First-principles data

W3Ta [Immm], ε_biax = +1% in the (001) plane | HISS | density of states within about 0.2 eV of the Fermi level: 0.280 states/eV per atom | mean Fermi velocity: 8.295 10⁵ m/s | energy relative to the unstrained cell: 5.217 meV/atom | mean in-plane stress, positive in tension: 4.947 GPa
fluorite-type cobalt disilicide, [111] axis strained uniaxially by -2% | rVV10 | density of states within about 0.2 eV of the Fermi level: 0.360 states/eV per atom | mean Fermi velocity: 7.158 10⁵ m/s | energy relative to the unstrained cell: 4.171 meV/atom | uniaxial stress, positive in tension: -4.899 GPa